CsKPbCl6 (space group P312, No. 149) by r2SCAN+rVV10 → electron density of states mass 1.9 m_e, effective density of conduction states at 300 K 6.3e+19 per cm³, distance to the next conduction band 4.47 eV, hole mass 29 m_e, hole density of states mass 24 m_e, effective density of valence states at 300 K 3e+21 per cm³